## orthorhombic chromium boride (Cr3B4) [#71]
DFT (PBEsol) results
electronic DOS in a window of about ±0.2 eV centered on the Fermi energy: 0.649 states/eV per atom